Computed values

With r2SCAN, we obtain for the (101) surface of Sr3V2H2O5 (Immm) (ending in half a plane of Sr over H, Sr and O) an isotropic surface stress f (tensile positive) of 0.6 N/m.

Calculations on a (11-20)-oriented surface of hexagonal ZnO (zinc(II) oxide) (P6<sub>3</sub>mc) (terminated by ZnO over ZnO) with r2SCAN yield an isotropic surface stress f (tensile positive) of -0.5 N/m.

Calculations on the (0001) surface of IrO3 (P6322) (ending in half a plane of O over Ir) with r2SCAN yield an isotropic surface stress f (tensile positive) of -0.7 N/m.

Calculations on the (201) surface of La4Se3S (Cmmm) (ending in La over La2Se3S) with r2SCAN+rVV10 yield an isotropic surface stress f (tensile positive) of 1.3 N/m.

With r2SCAN, we obtain for the (100) surface of Dy3InS6 (Pnnm) (ending in S over half a plane of Dy, DyS and 2 S) (remark: 4f levels left out) an isotropic surface stress f (tensile positive) of 0.0 N/m.

With r2SCAN, we obtain for a (130)-oriented surface of orthorhombic magnesium niobium sulfide (MgNb<sub>2</sub>S<sub>4</sub>) (Pnnm) (terminated by S over S and 2 Nb) an isotropic surface stress f (tensile positive) of 1.7 N/m.

Calculations on a (10-14)-oriented surface of rhombohedral thallium yttrium telluride (TlYTe<sub>2</sub>) (R-3m) (terminated by Te over TlY) with r2SCAN+rVV10 yield an isotropic surface stress f (tensile positive) of 0.4 N/m.

With r2SCAN, we obtain for the (101) surface of TiAu4 (I4/m) (ending in half a plane of Ti over Au) an isotropic surface stress f (tensile positive) of 1.4 N/m.

With r2SCAN, we obtain for the (10-10) surface of CaAuP (P63/mmc) (ending in half a plane of Ca over AuP) an isotropic surface stress f (tensile positive) of -1.6 N/m.

Calculations on a (110)-oriented surface of cubic strontium manganese titanium oxide (Sr<sub>2</sub>MnTiO<sub>6</sub>) (Fm-3m) (terminated by half a layer of O over Sr<sub>2</sub>MnTiO<sub>2</sub>) with r2SCAN+U yield an isotropic surface stress f (tensile positive) of 0.0 N/m.

Calculations on a (111)-oriented surface of orthorhombic uranium technetium carbide (UTcC<sub>2</sub>) (Pnma) (terminated by C (out of UC) over U, Tc, C, Tc, U (out of UC) and 4 C) with r2SCAN yield an isotropic surface stress f (tensile positive) of 2.2 N/m.

Calculations on a (10-10)-oriented surface of niggliite (PtSn) (terminated by Sn over 2 Pt) with r2SCAN yield an isotropic surface stress f (tensile positive) of -0.7 N/m.

With r2SCAN, we obtain for the (100) surface of VO2(B) (C2/m) (ending in O over V and 2 O) an isotropic surface stress f (tensile positive) of -1.2 N/m.

With r2SCAN, we obtain for ZrSi2-type hafnium digermanide(021) surface (terminated by Ge over Ge and Hf) an isotropic surface stress f (tensile positive) of 2.9 N/m.

Calculations on monoclinic intermetallic Co<sub>2</sub>Pt(100) surface (C2/m) (terminated by CoPt over 2 Co) with r2SCAN yield an isotropic surface stress f (tensile positive) of 2.9 N/m.

With r2SCAN, we obtain for tetragonal intermetallic ScRuSn(103) surface (I4/mmm) (terminated by half a layer of Ru over Sc) an isotropic surface stress f (tensile positive) of 0.4 N/m.